DFT (r2SCAN) gives the (01-18) surface of Sc3N2 (R-3m) a surface formation energy of 1.36 J m-2.

DFT (r2SCAN) predicts that mullite-type Bi2Al4O9 (010) has a surface formation energy of 0.86 J m-2.